Computed values

A (110) thin film of Yb₂Si₂O₇ (ytterbium disilicate) (about 11 Å thick, with Se for the outermost O) was studied in HSE06 (remark: 4f levels left out), where its calculated band gap equals 4.59 eV. A Va_Y⁰ center in Ga₁₂FeY₄ (Im-3m, no. 229) (34-atom cell) was studied in PBEsol+DMFT, where its largest lasting moment of a d shell in the paramagnet equals 1.276 μB and its largest instantaneous moment of a d shell equals 2.060 μB. Within rev-vdW-DF2, a (101)-oriented In₅Y₄Sr surface (P4/mmm, no. 123) (11.1 Å film) (remark: doubtful) is found to have a density of states within about 0.2 eV of the Fermi level of 0.903 states/eV per atom. A Br_Se center in GaInAg₂Se₂Te₂ (C2, no. 5) (1 in 8) was studied in LDA (remark: doubtful: it includes the strain energy of another functional's geometry), where its substitution energy equals 0.27 eV.